1. Sr3AlN3 (P63/m): PBE0@PBE calculated direct gap E_g,dir 2.143 eV